Simulation summary

distorted infinite-layer CaFeO₂; r2SCAN; B0 103 GPa